First-principles data

Calculations on Sr2Mg6Al intermetallic (C2/m) with r2SCAN meta-GGA yield a Re ε_r at 633 nm wavelength of -15 and an Im(ε) at 633 nm of 15. With r2SCAN meta-GGA, we obtain for Sc2PdIn intermetallic (P4/mmm) a Re ε_r at 633 nm wavelength of -0.96 and an Im(ε) at 633 nm of 14. With r2SCAN meta-GGA, we obtain for lanthanum rhodium phosphide (LaRh2P) (Cmcm) a Re ε_r at 633 nm wavelength of 1.9 and an Im(ε) at 633 nm of 17. With r2SCAN meta-GGA, we obtain for Ca2Zn3Ga intermetallic (Fmmm) a Re ε_r at 633 nm wavelength of -15 and an Im(ε) at 633 nm of 10. Calculations on Ca2PtAg intermetallic (Fm-3m) with r2SCAN meta-GGA yield a Re ε_r at 633 nm wavelength of -11 and an Im(ε) at 633 nm of 12. With r2SCAN meta-GGA, we obtain for Y5Rh6Zn (Immm) a Re ε_r at 633 nm wavelength of -4.3 and an Im(ε) at 633 nm of 12. Calculations on YMg11Ag (C2/m) with r2SCAN meta-GGA yield a Re ε_r at 633 nm wavelength of -20 and an Im(ε) at 633 nm of 25. Calculations on Sc5Ni4Ru intermetallic (P4/mmm) with r2SCAN meta-GGA yield a Re ε_r at 633 nm wavelength of -1.2 and an Im(ε) at 633 nm of 8.3. With r2SCAN meta-GGA, we obtain for ScRhIn intermetallic (Cmcm) a Re ε_r at 633 nm wavelength of -1.8 and an Im(ε) at 633 nm of 19. Calculations on SrPd5Te2 (Immm) with r2SCAN meta-GGA yield a Re ε_r at 633 nm wavelength of -0.35 and an Im(ε) at 633 nm of 10. Calculations on ordered Zr0.5Ti0.5Rh (P4/mmm) with r2SCAN meta-GGA yield a Re ε_r at 633 nm wavelength of -1.8 and an Im(ε) at 633 nm of 22. Calculations on RhZn2 intermetallic (Pnma) with r2SCAN meta-GGA yield a Re ε_r at 633 nm wavelength of -3.8 and an Im(ε) at 633 nm of 22. With r2SCAN meta-GGA, we obtain for Zn9GaAl2 intermetallic (P4/mmm) a Re ε_r at 633 nm wavelength of -28 and an Im(ε) at 633 nm of 6.5. Calculations on Y8ZnSe4S3 (R-3m) with r2SCAN meta-GGA yield a Re ε_r at 633 nm wavelength of -3.5 and an Im(ε) at 633 nm of 7.0. Calculations on Zr3Ni2Zn3 (P-62m) with r2SCAN meta-GGA yield a Re ε_r at 633 nm wavelength of -1.7 and an Im(ε) at 633 nm of 22. With r2SCAN+U, we obtain for barium neodymium manganese oxide (BaNdMn2O5) (P4/mmm) a Re ε_r at 633 nm wavelength of 3.4 and an Im(ε) at 633 nm of 0.18. With r2SCAN meta-GGA, we obtain for SrAgGe2 (Pnma) a Re ε_r at 633 nm wavelength of 6.2 and an Im(ε) at 633 nm of 13. Calculations on La4YMg intermetallic (P4/mmm) with r2SCAN meta-GGA yield a Re ε_r at 633 nm wavelength of -8.9 and an Im(ε) at 633 nm of 21. Calculations on scandium nickel carbide (Sc3NiC4) (Immm) with r2SCAN meta-GGA yield a Re ε_r at 633 nm wavelength of -1.9 and an Im(ε) at 633 nm of 12. Calculations on La3Pd3Al8 intermetallic (Immm) with r2SCAN meta-GGA yield a Re ε_r at 633 nm wavelength of -2.1 and an Im(ε) at 633 nm of 27. With r2SCAN meta-GGA, we obtain for Ca3Ag2Sn intermetallic (P-3m1) a Re ε_r at 633 nm wavelength of -5.4 and an Im(ε) at 633 nm of 9.9. With r2SCAN+rVV10, we obtain for La4PSSb2 (P2/m) a Re ε_r at 633 nm wavelength of 7.7 and an Im(ε) at 633 nm of 7.4. With r2SCAN meta-GGA, we obtain for Sc5Re24 (I-43m) a Re ε_r at 633 nm wavelength of 12 and an Im(ε) at 633 nm of 35. With r2SCAN meta-GGA, we obtain for Sc4Rh2ZnGa (R-3m) a Re ε_r at 633 nm wavelength of -0.48 and an Im(ε) at 633 nm of 6.5.